We ran HSE06 on r²SCAN geometries on an O atom (bonded to 1 In, 2 Ga and 1 Zn; 3.18 Å from the defect) at an O vacancy holding one H (charge -1; as H on metal; the missing O was bonded to 1 In and 3 Ga; nearest metals Ga at 2.0 Å, Ga at 2.2 Å, Ga at 2.5 Å, In at 2.5 Å and In at 2.9 Å) in amorphous InGaZnO4 (remark: such values missed their lab check; a learned potential made the glass; metals trap two of the electrons, and in HSE06 such forms are almost never as stable as charge +1) and found that its NQCC C_Q for ¹⁷O is -2.02 MHz.